Calculated properties

Calculations on PtPd2Cu [P4/mmm] with LDA yield a lowest optical phonon at the zone centre (negative if imaginary) of 141.2 cm⁻¹.
With r2SCAN+D3(BJ)-ATM, we obtain for CdSbTe$_{2}$Cl [C2/m, no. 12] a hole mass (harmonic mean over directions) of 0.618 m_e.
With HSE06, we obtain for MoCo2NiSi5 [Cm] (remark: doubtful) a computed band gap of 0.29 eV.
Calculations on WNi$_{7}$ [P$\bar{6}$m2, no. 187] (+3% strain applied along the [1$\bar{1}$00] axis) with WC yield a density of states within about 0.2 eV of the Fermi level of 1.028 states/eV per atom.
Calculations on C$_{20}$H$_{8}$S$_{2}$ [P2$_{1}$/c, no. 14] (at 4.5 GPa) with r2SCAN+D3(BJ) yield a mean electron mass of 2.62 electron masses.
Calculations on Cr$_{5}$NiTe$_{8}$ [P2/m, no. 10] with r2SCAN yield a density of 6.507 g/cm³, a mean distance to the nearest neighbour of 2.737 Å, a lattice constant a of 6.966 Å, a lattice constant b of 4.010 Å, a lattice constant c of 12.24 Å and a β of the conventional cell of 90.88 °.
Calculations on Cs3RbK2Bi2 [P3m1] with PET-MAD-S 1.6 (machine-learned potential) yield an elastic constant C44 of 5.80 GPa, a Poisson's ratio (Hill average) of 0.227, a longitudinal speed of sound in a polycrystal of 2.147 km/s, a transverse speed of sound in a polycrystal of 1.276 km/s and an elastic Debye temperature of 112.1 K.
With r2SCAN, we obtain for HfTaGe [P4/nmm, no. 129] (at 5 GPa) a change in volume of -2.712 %.